ThScSb in P4/nmm, no. 129
functional: r²SCAN+rVV10
remark: the magnetic order is undecided
total magnetic moment per atom: 0.12 μ_B/atom

RbMg6Se6Br in Imm2, no. 44
functional: r²SCANh
total magnetic moment per atom: 0.00 μ_B/atom

RuSb2Te in P-1, no. 2
functional: r²SCAN+rVV10
total magnetic moment per atom: 0.00 μ_B/atom

FeP2O6 in I-42m, no. 121
functional: r²SCAN+U
total magnetic moment per atom: 0.00 μ_B/atom

Ba4NiCoN4 in P4/mmm
functional: PBE
total magnetic moment per atom: 0.00 μ_B/atom

KCuF4 in Pnma, no. 62
functional: r²SCAN+rVV10
total magnetic moment per atom: 0.00 μ_B/atom

Lu6Co6Ni16Al in Fm-3m, no. 225
functional: r2SCAN
total magnetic moment per atom: 0.46 μ_B/atom

AcCoH6 in R-3m, no. 166
functional: r2SCAN
total magnetic moment per atom: 0.00 μ_B/atom

LuOF in Pnma
functional: HSE06
total magnetic moment per atom: 0.00 μ_B/atom

MnO(SO4) in C2/c, no. 15
functional: PBE
total magnetic moment per atom: 0.00 μ_B/atom

MnFeCrO4 in Imma, no. 74
functional: r2SCAN
total magnetic moment per atom: 0.43 μ_B/atom
measured: MnFeCrO4 (spinel, Fd-3m): saturation moment per atom = 0.0357 μB (4 K)

Sn4P3 in R-3m, no. 166
functional: r2SCAN
total magnetic moment per atom: 0.00 μ_B/atom